TiSSe in No. 5, C2 order
functional: LAK
remark: doubtful: it includes the strain energy of another functional's geometry
relative energy vs. I212121 ordering: 1.052 meV atom⁻¹

MgSnCSe in Pmm2
functional: SCAN
remark: doubtful: it includes the strain energy of another functional's geometry
relative energy vs. I212121 ordering: -5.883 meV atom⁻¹

MgSiAsP in No. 1, P1 order with 58% unlike pairs
functional: LDA
remark: doubtful: it includes the strain energy of another functional's geometry
relative energy vs. I212121 ordering: -0.462 meV atom⁻¹

CuAlSTe in Ama2
functional: B1WC
remark: doubtful: it includes the strain energy of another functional's geometry
relative energy vs. I212121 ordering: 43.49 meV atom⁻¹